DFT results

Q: What does DFT-r2SCAN give for the (10$\bar{1}$1) Ca$_{2}$Mg$_{2}$Al$_{15}$ surface [R$\bar{3}$m, no. 166]?
A: The specific surface energy is 0.83 J/m^2.

Q: What does r2SCAN+rVV10 give for the (312) CuAl2-type Zr$_{2}$Ni surface (without spin polarization)?
A: The specific surface energy is 2.15 J/m^2.

Task: estimate the DFT-r2SCAN result for the (111) gadolinium ditelluride surface [P4/nmm, no. 129].
Answer: specific surface energy 0.37 J/m^2

Q: What does DFT-r2SCAN give for the (0001) LiSnTe$_{2}$ surface [R$\bar{3}$m, no. 166]?
A: The specific surface energy is 0.30 J/m^2.

Task: estimate the DFT-r2SCAN result for the (010) Bi$_{3}$InTa$_{12}$O$_{36}$ surface [Cm, no. 8].
Answer: specific surface energy 1.26 J/m^2

Q: What does DFT-r2SCAN give for the (001) MgZr$_{6}$N surface [P$\bar{1}$, no. 2]?
A: The specific surface energy is 1.56 J/m^2.

Q: What does r2SCAN+rVV10 give for the (110) La$_{2}$AlGe$_{2}$ surface [Immm, no. 71]?
A: The specific surface energy is 1.02 J/m^2.

Q: What does DFT-r2SCAN give for the (001) CaDy$_{3}$Mn$_{4}$Si$_{4}$ surface [P4mm, no. 99]?
A: The specific surface energy is 0.66 J/m^2.

Task: estimate the DFT-r2SCAN result for the (100) Na$_{7}$Sr$_{8}$CaMn$_{8}$H$_{48}$ surface [F222, no. 22].
Answer: specific surface energy 0.39 J/m^2

Q: What does r2SCAN+rVV10 give for the (110) AgCu$_{2}$SbTe$_{4}$ surface [I$\bar{4}$2m, no. 121]?
A: The specific surface energy is 0.40 J/m^2.

Task: estimate the r2SCAN+rVV10 result for the (10$\bar{1}$0) NaSnP surface [P6$_{3}$mc, no. 186].
Answer: specific surface energy 0.72 J/m^2

Q: What does DFT-r2SCAN give for the (001) Sc$_{4}$GeS$_{3}$ surface [I4/mmm, no. 139]?
A: The specific surface energy is 0.73 J/m^2.

Q: What does r2SCAN+D4 give for the (010) TiTe$_{5}$ surface [Cmcm, no. 63]?
A: The specific surface energy is 0.12 J/m^2.

Task: estimate the DFT-r2SCAN result for the (015) Ta$_{3}$W surface [Immm, no. 71].
Answer: specific surface energy 3.05 J/m^2

Task: estimate the DFT-r2SCAN result for the (001) Ba$_{8}$Bi$_{4}$O$_{17}$ surface [Cm, no. 8].
Answer: specific surface energy 0.64 J/m^2

Task: estimate the DFT-r2SCAN result for the (001) Hf$_{7}$RuO$_{16}$ surface [P1, no. 1] (remark: may be polar).
Answer: specific surface energy 1.40 J/m^2

Task: estimate the DFT (LDA) result for the (111) surface of B2 ZrPd [Pm-3m].
Answer: specific surface energy 1.83 J/m^2

Task: estimate the DFT-r2SCAN result for the (210) surface of Heusler Co2TiAl [Fm-3m].
Answer: specific surface energy 2.89 J/m^2

Task: estimate the DFT-r2SCAN result for the (101) NdPtSi surface [I4$_{1}$md, no. 109].
Answer: specific surface energy 1.41 J/m^2

Q: What does DFT-r2SCAN give for the (100) Mg$_{4}$ZnSe$_{5}$ surface [P2$_{1}$, no. 4]?
A: The specific surface energy is 0.47 J/m^2.

Q: What does DFT-r2SCAN give for the (102) Mn$_{4}$Co$_{5}$Ga surface [P4/mmm, no. 123]?
A: The specific surface energy is 2.18 J/m^2.

Task: estimate the r2SCAN+rVV10 result for the (20-1) surface of Co2PdNb4Se12 [C2/m] (no spin).
Answer: specific surface energy 0.19 J/m^2

Q: What does r2SCAN+U+rVV10 give for the (1$\bar{1}$2) Ni$_{4}$ScSb$_{3}$O$_{12}$ surface [P1, no. 1]?
A: The specific surface energy is 1.35 J/m^2.

Task: estimate the DFT-r2SCAN result for the (103) TmWC$_{2}$ surface [Pnma, no. 62].
Answer: specific surface energy 2.14 J/m^2